Computed values

* bare GaN(101̄0) slab, recoil ejection of N from the surface, PKA: outermost N with 3 N–Ga bonds to the surface, direction: outward normal, cell: 0.99 nm², temperature: 0 K: r2SCAN molecular dynamics (remark: not checked against measurements) outward kinetic energy left to the N once it has escaped (estimated after a recoil of 8.135 eV) 0.25 eV, outward kinetic energy left to the N once it has escaped (estimated after a recoil of 8.285 eV) 0.50 eV, outward kinetic energy left to the N once it has escaped (estimated after a recoil of 8.806 eV) 1.25 eV, outward kinetic energy left to the N once it has escaped (estimated after a recoil of 9.95 eV) 2.61 eV